DFT (r2SCAN) gives an O vacancy near the interface of monoclinic HfO₂(001) on amorphous SiO₂ (3.4 Å into the monoclinic HfO2 from interface 1, at a site bonded to 3 Hf) (remark: one site in one model; one charge is only metastable; the same calculation in HSE06 missed its lab check) an ε(0/-1) − E_VBM (monoclinic HfO₂) of 4.63 eV.